Compound, Case, Method, Remark, Thermodynamic threshold (T = 0 K) [eV]
gas-phase dissociative ionization e⁻ + Rh(MeCp)(C2H4) → Rh(MeCp) + C2H4⁺ + 2 e⁻, -, ωB97M-V//ωB97X-D3(BJ), not checked against measurements, 12.00
gas-phase dissociative ionization e⁻ + AlMe2(CH2SiMe3) → AlMe2 + CH2SiMe3⁺ (rearranged) + 2 e⁻, -, ωB97M-V//ωB97X-D3(BJ), not checked against measurements, 10.06
gas-phase dissociative ionization e⁻ + SnF4(NMe3) → SnF3(NMe3)⁺ + F + 2 e⁻, -, r2SCAN-D4//ωB97X-D3(BJ), not checked against measurements, 12.05
"reaction CF3SH(g) + e⁻ → CF3S⁺(g, rearranged) + H⁻(g) + e⁻", parent molecule: trifluoromethanethiol, PBE0-D3(BJ)//ωB97X-D3(BJ), not checked against measurements, 12.52
gas-phase dissociative electron attachment e⁻ + GaH2Et → GaHEt + H⁻, -, CCSD(T)//ωB97X-D3(BJ), not checked against measurements, 2.71
the gas-phase dissociative ionization e⁻ + POI2 → PI2 + O⁺ + 2 e⁻, -, r2SCAN-D4//ωB97X-D3(BJ), not checked against measurements, 18.73
ionizing electron–Ni(CO)(N2) collision producing Ni(CO) + N2⁺ + 2e in the gas phase, -, CCSD(T)//ωB97X-D3(BJ), not checked against measurements; some of this molecule's thresholds have a large triples correction, 16.71
gas-phase dissociative electron attachment e⁻ + NtBu → tBu⁻ + N, parent molecule: tert-butylnitrene, PBE0-D3(BJ)//ωB97X-D3(BJ), not checked against measurements, 3.35
gas-phase dissociative electron attachment e⁻ + SiF3(OSiMe3) → SiF2(OSiMe3) + F⁻, -, B2GP-PLYP-D3(BJ)//ωB97X-D3(BJ), not checked against measurements, 3.64
the gas-phase dissociative electron attachment e⁻ + RuFCl3 → RuCl3⁻ + F, -, PBE0-D3(BJ)//ωB97X-D3(BJ), not checked against measurements; a ground state's spin is unsure, -0.46
the gas-phase dissociative ionization e⁻ + MoO2Cl2(OH2) → MoO2Cl2⁺ + H2O + 2 e⁻, -, ωB97M-V//ωB97X-D3(BJ), not checked against measurements, 12.02
the gas-phase dissociative electron attachment e⁻ + Si2H5Cl → Si2H5⁻ + Cl, parent molecule: chlorodisilane, B2GP-PLYP-D3(BJ)//ωB97X-D3(BJ), not checked against measurements, 2.78
gas-phase dissociative electron attachment e⁻ + RhCp(C2H4)(CO) → RhCp(CO)⁻ + C2H4, -, PBE0-D3(BJ)//ωB97X-D3(BJ), not checked against measurements, 0.56
the gas-phase ion-pair formation e⁻ + MoCl4(NCMe)2 → MoCl4(NCMe)⁻ + MeCN⁺ + e⁻, NCMe: acetonitrile, ωB97M-V//ωB97X-D3(BJ), not checked against measurements, 9.79
the gas-phase dissociative electron attachment e⁻ + LaCl3(C2H4) → LaCl2(C2H4)⁻ + Cl, -, PBE0-D3(BJ)//ωB97X-D3(BJ), not checked against measurements, 2.99
CO2⁺ formation from gas-phase O2CH (e⁻ + O2CH → CO2⁺ + H + 2e⁻), parent molecule: the neutral radical of the formato ligand, PBE0-D3(BJ)//ωB97X-D3(BJ), not checked against measurements, 13.19